| compound | space group | method | result |
|---|---|---|---|
| Ta2LaSi2C | P4/mmm | MACE-MPA-0 (machine-learned potential) | arithmetic mean of the Voigt and Reuss shear moduli 83.03 GPa; E_Hill 210.6 GPa; single-crystal elastic constant C11 317.9 GPa; single-crystal elastic constant C12 109.3 GPa; single-crystal elastic constant C13 90.99 GPa; single-crystal elastic constant C33 190.6 GPa |
| CuMgSe2 | P-6m2 | PET-MAD-S 1.6 (machine-learned potential) | arithmetic mean of the Voigt and Reuss shear moduli 14.53 GPa; E_Hill 40.35 GPa; single-crystal elastic constant C11 80.54 GPa; single-crystal elastic constant C12 67.10 GPa; single-crystal elastic constant C13 29.31 GPa; single-crystal elastic constant C33 129.4 GPa |
| PtFe7 | I4/mmm | EAM (force field) | arithmetic mean of the Voigt and Reuss shear moduli 88.55 GPa; E_Hill 232.1 GPa; single-crystal elastic constant C11 354.0 GPa; single-crystal elastic constant C12 94.25 GPa; single-crystal elastic constant C13 169.2 GPa; single-crystal elastic constant C33 265.6 GPa |
| CoAg2SiTe4 | I-42m | MACE-MPA-0 (machine-learned potential) | arithmetic mean of the Voigt and Reuss shear moduli 13.46 GPa; E_Hill 36.35 GPa; single-crystal elastic constant C11 50.63 GPa; single-crystal elastic constant C12 33.14 GPa; single-crystal elastic constant C13 35.46 GPa; single-crystal elastic constant C33 56.54 GPa |
| NbHf2GeO8 | Cmmm | PBEsol | arithmetic mean of the Voigt and Reuss shear moduli 105.7 GPa; E_Hill 268.1 GPa; VRH Poisson's ratio 0.268; vL (polycrystal) 6.556 km s⁻¹; speed of sound (shear waves, polycrystal) 3.690 km s⁻¹; Debye temperature derived from elastic moduli 540.0 K |
| K2PbAs2 | Ibam | r2SCAN | arithmetic mean of the Voigt and Reuss shear moduli 6.27 GPa; E_Hill 16.99 GPa; VRH Poisson's ratio 0.355; vL (polycrystal) 2.618 km s⁻¹; speed of sound (shear waves, polycrystal) 1.242 km s⁻¹ |
| epsilon-Ni3N | - | MACE-MPA-0 (machine-learned potential) | arithmetic mean of the Voigt and Reuss shear moduli 63.84 GPa; E_Hill 173.1 GPa; single-crystal elastic constant C11 282.1 GPa; single-crystal elastic constant C12 158.9 GPa; single-crystal elastic constant C13 152.9 GPa; single-crystal elastic constant C33 304.4 GPa |
| Pb2LiKS3 | Cm | PBEsol | arithmetic mean of the Voigt and Reuss shear moduli 7.21 GPa; E_Hill 17.76 GPa; VRH Poisson's ratio 0.232; vL (polycrystal) 2.181 km s⁻¹; speed of sound (shear waves, polycrystal) 1.289 km s⁻¹ |